| Compound | Symmetry | Theory | Remark | Effective mass of electrons [m_0] |
|---|---|---|---|---|
| tetragonal CuScSe2 | #113 | r2SCAN+D3(BJ) | - | 0.50 |
| monoclinic BrC2N2Na | #12 | r2SCAN | - | 1.93 |
| orthorhombic strontium metaborate (SrB2O4) | #66 | r2SCAN | - | 0.88 |
| trigonal Hg2SSe3Zn2 | #156 | HSE06 | - | 0.08 |
| rhombohedral ClSbSr2 | #166 | BEEF-vdW | - | 0.28 |
| tetragonal AlGa2NP2 | #119 | mBJ | - | 0.27 |
| monoclinic In4SSe5 | #6 | AM05 | - | 0.14 |
| Na2TlInI4 | P2/m | mTASK | doubtful | 0.64 |
| triclinic AgHg2I5 | #1 | r2SCAN | - | 0.40 |
| Al2BNP2 | Cm | optPBE-vdW | doubtful | 0.42 |
| Mg2Ge2AsP3 | C2 | r2SCAN | doubtful | 0.40 |
| trigonal S3Se3Sn2Zr | #156 | HSE06+D3(BJ) | - | 0.53 |
| tetragonal Ag2AlInTe4 | #82 | HSE06 | - | 0.12 |
| MgHgZn2Te4 | R3m | LDA | - | 0.06 |
| monoclinic Br2Cl4Cs2Sn | #12 | LDA | - | 0.59 |
| monoclinic Ge3Si3Sn2 | #8 | HSE06 | - | 0.20 |